Computed values

| compound | symmetry | system | method | remark | result | expt. |
|---|---|---|---|---|---|---|
| tetragonal ordered KAl₀.₅In₀.₅Te₂ | I4̄2m | - | LDA | - | formation energy per atom -0.78 eV atom⁻¹ | - |
| trigonal ordered Sn₀.₇₅Ge₀.₂₅S₀.₅Se₁.₅ | P3m1 | - | r²SCAN+D3(BJ) | - | effective mass of electrons 0.48 m_0 | - |
| monoclinic Sn₂PbGeSe₂Te₂ | Pm | +1.6% (001) biaxial strain | rVV10 | - | volume per atom 31.7 Å³ per atom | - |
| rhombohedral ordered CaS₀.₅Se₀.₅ | R3m | - | r2SCAN | - | lowest zone-centre optic mode frequency (negative when imaginary) 128.8 1/cm; orientation-averaged phonon thermal conductivity at 300 K 5.963 W/(m·K); lattice contribution to the thermal conductivity normal to the c axis at 300 K 6.484 W/(m·K); κ_L along the c axis at 300 K 4.922 W/(m·K); lattice thermal conductivity (κ_xx + κ_yy + κ_zz)/3 at 300 K with one isotope per element 6.220 W/(m·K) | - |
| monoclinic ordered InSe₀.₅S₀.₅ | Cm | - | r²SCAN+D3(BJ) | - | a-axis length 11.61 Å; lattice constant b 4.025 Å; unit-cell parameter c 4.641 Å; density 5.568 g/cm^3; ⟨d_NN⟩ 2.591 Å; conventional unit-cell parameter β 110.4 ° | - |
| orthorhombic WMoRuPt | Pmmm | - | HSE06 | doubtful: it includes the strain energy of another functional's geometry | formation energy per atom -0.21 eV atom⁻¹ | - |
| tetragonal LaSc₂Ni | P4/mmm | - | PBEsol | - | bulk modulus B_0 59 GPa | - |
| tetragonal LiAl₃As₂Se₂ | P4̄m2 | - | PBEsol | - | volume per atom 22.8 Å³ per atom | - |
| orthorhombic Ru₂CuAl₃ | Cmmm | - | SevenNet-l3i5 (machine-learned potential) | - | bulk modulus B_0 185 GPa | - |
| NbAuAl2 | P4/mmm | +1% biaxial strain in the (100) plane | PET-OMat-S (machine-learned potential) | - | strain energy per atom 1.832 meV atom⁻¹; average in-plane normal stress (+ tensile, − compressive) 1.751 GPa | - |
| rhombohedral Ba₂CaB₂O₆ | R3̄m | - | HSE06 | - | theoretical minimum direct band gap 6.024 eV | - |
| trigonal Ti₆Ga₂O | P3̄m1 | - | HISS | - | lowest zone-centre optic mode frequency (negative when imaginary) 151.6 1/cm | - |
| 3R-WSe₂ | - | - | HSE06 | - | theoretical E_gap 1.54 eV | WSe2 (2H): band gap = 1.2 eV (bulk) |
| Mg2SSe | I-42d | - | PBEsol | - | G_H 16.55 GPa; Hill Young's modulus E_H 44.98 GPa; c11 65.08 GPa; c12 47.06 GPa; c13 47.11 GPa | - |
| ilmenite NiTiO3 | R-3 | +1.5% uniaxial strain along [1-100] | rigid-ion Morse (force field) | not the ground state | lowest zone-centre optic mode frequency (negative when imaginary) 156.9 1/cm | - |
| tetragonal Pt₂MgGa | P4/mmm | - | TM | - | volume per atom 15.0 Å³ per atom | - |